{"formula": "Li5Mn3Fe2O10", "sg": "P-1", "xc": "r2SCAN+U", "density of states effective mass for electrons [mₑ]": 8.4, "effective density of states in the conduction band at 300 K [cm⁻³]": 6.1e+20, "splitting between the lowest CB and the next like-spin CB [eV]": 0.15, "effective mass of holes [mₑ]": 14, "hole DOS effective mass [mₑ]": 15, "N_V (300 K) [cm⁻³]": 1.5e+21}
{"formula": "Na5CeS4", "sg": "Immm", "xc": "r2SCAN+rVV10", "density of states effective mass for electrons [mₑ]": 11, "effective density of states in the conduction band at 300 K [cm⁻³]": 9.2e+20, "splitting between the lowest CB and the next like-spin CB [eV]": 0.00, "separation between E_c↑ and E_c↓ [eV]": 0.18, "hole DOS effective mass [mₑ]": 16, "N_V (300 K) [cm⁻³]": 1.6e+21}
{"formula": "MnCr2Se4", "sg": "Fd-3m", "xc": "r²SCAN", "density of states effective mass for electrons [mₑ]": 1.1, "effective density of states in the conduction band at 300 K [cm⁻³]": 2.9e+19, "splitting between the lowest CB and the next like-spin CB [eV]": 0.00, "separation between E_c↑ and E_c↓ [eV]": 0.52, "effective mass of holes [mₑ]": 1.6, "hole DOS effective mass [mₑ]": 2.1}
{"formula": "CsK2LaCl6", "sg": "R3", "xc": "r2SCAN+rVV10", "density of states effective mass for electrons [mₑ]": 40, "effective density of states in the conduction band at 300 K [cm⁻³]": 6.4e+21, "splitting between the lowest and second-lowest conduction bands [eV]": 0.05, "effective mass of holes [mₑ]": 20, "hole DOS effective mass [mₑ]": 21, "N_V (300 K) [cm⁻³]": 2.4e+21}
{"formula": "CsK3In2Cl6", "sg": "C2/m", "xc": "r2SCAN+rVV10", "density of states effective mass for electrons [mₑ]": 1.2, "effective density of states in the conduction band at 300 K [cm⁻³]": 3.2e+19, "splitting between the lowest and second-lowest conduction bands [eV]": 0.02, "effective mass of holes [mₑ]": 11, "hole DOS effective mass [mₑ]": 12, "N_V (300 K) [cm⁻³]": 9.8e+20}
{"formula": "Rb2Np2SnSe6", "sg": "C2/m", "xc": "r2SCAN+rVV10", "density of states effective mass for electrons [mₑ]": 16, "effective density of states in the conduction band at 300 K [cm⁻³]": 1.5e+21, "splitting between the lowest CB and the next like-spin CB [eV]": 0.04, "effective mass of holes [mₑ]": 6.4, "hole DOS effective mass [mₑ]": 8.0, "N_V (300 K) [cm⁻³]": 5.7e+20}
{"formula": "Bi17W3O34", "sg": "P1", "xc": "r2SCAN+U", "density of states effective mass for electrons [mₑ]": 2.8, "effective density of states in the conduction band at 300 K [cm⁻³]": 1.2e+20, "splitting between the lowest CB and the next like-spin CB [eV]": 0.12, "separation between E_c↑ and E_c↓ [eV]": 0.01, "effective mass of holes [mₑ]": 37, "hole DOS effective mass [mₑ]": 8.0}
{"formula": "CsNaZrCl6", "sg": "P-31c", "xc": "r2SCAN+rVV10", "density of states effective mass for electrons [mₑ]": 13, "effective density of states in the conduction band at 300 K [cm⁻³]": 1.2e+21, "splitting between the lowest and second-lowest conduction bands [eV]": 0.00, "effective mass of holes [mₑ]": 25, "hole DOS effective mass [mₑ]": 23, "N_V (300 K) [cm⁻³]": 2.7e+21}
{"formula": "BaB2O3(OH)2", "sg": "P2/c", "xc": "r²SCAN", "density of states effective mass for electrons [mₑ]": 0.55, "effective density of states in the conduction band at 300 K [cm⁻³]": 1e+19, "splitting between the lowest and second-lowest conduction bands [eV]": 0.60, "effective mass of holes [mₑ]": 2.2, "hole DOS effective mass [mₑ]": 4.6, "N_V (300 K) [cm⁻³]": 2.5e+20}
{"formula": "Sr4BiPI2", "sg": "P2/m", "xc": "r2SCAN+rVV10", "density of states effective mass for electrons [mₑ]": 0.82, "effective density of states in the conduction band at 300 K [cm⁻³]": 1.9e+19, "splitting between the lowest and second-lowest conduction bands [eV]": 0.01, "effective mass of holes [mₑ]": 0.80, "hole DOS effective mass [mₑ]": 1.8, "N_V (300 K) [cm⁻³]": 5.9e+19}
{"formula": "YBeF5", "sg": "C2/c", "xc": "r²SCAN", "density of states effective mass for electrons [mₑ]": 0.64, "effective density of states in the conduction band at 300 K [cm⁻³]": 1.3e+19, "splitting between the lowest and second-lowest conduction bands [eV]": 0.58, "effective mass of holes [mₑ]": 12, "hole DOS effective mass [mₑ]": 17, "N_V (300 K) [cm⁻³]": 1.8e+21}
{"formula": "SrYAuTe2Se", "sg": "Cmcm", "xc": "r2SCAN+rVV10", "density of states effective mass for electrons [mₑ]": 0.98, "effective density of states in the conduction band at 300 K [cm⁻³]": 2.4e+19, "splitting between the lowest and second-lowest conduction bands [eV]": 0.10, "effective mass of holes [mₑ]": 0.39, "hole DOS effective mass [mₑ]": 0.49, "N_V (300 K) [cm⁻³]": 8.6e+18}
{"formula": "BiMn2InO6", "sg": "R3", "xc": "r2SCAN+U", "density of states effective mass for electrons [mₑ]": 1.8, "effective density of states in the conduction band at 300 K [cm⁻³]": 6e+19, "splitting between the lowest CB and the next like-spin CB [eV]": 1.04, "separation between E_c↑ and E_c↓ [eV]": 1.33, "effective mass of holes [mₑ]": 0.79, "hole DOS effective mass [mₑ]": 1.8}
{"formula": "Bi2O2S", "sg": "P-3m1", "xc": "r²SCAN", "density of states effective mass for electrons [mₑ]": 1.2, "effective density of states in the conduction band at 300 K [cm⁻³]": 3.4e+19, "splitting between the lowest and second-lowest conduction bands [eV]": 1.98, "effective mass of holes [mₑ]": 1.1, "hole DOS effective mass [mₑ]": 2.2, "N_V (300 K) [cm⁻³]": 8.2e+19}
{"formula": "Sc6CrO12", "sg": "R-3", "xc": "r²SCAN", "density of states effective mass for electrons [mₑ]": 16, "effective density of states in the conduction band at 300 K [cm⁻³]": 1.6e+21, "splitting between the lowest and second-lowest conduction bands [eV]": 0.00, "effective mass of holes [mₑ]": 3.3, "hole DOS effective mass [mₑ]": 6.0, "N_V (300 K) [cm⁻³]": 3.7e+20}
{"formula": "UHSeBr", "sg": "R3m", "xc": "r2SCAN+rVV10", "density of states effective mass for electrons [mₑ]": 2.6, "effective density of states in the conduction band at 300 K [cm⁻³]": 1.1e+20, "splitting between the lowest CB and the next like-spin CB [eV]": 0.90, "separation between E_c↑ and E_c↓ [eV]": 1.38, "effective mass of holes [mₑ]": 5.3, "hole DOS effective mass [mₑ]": 6.7}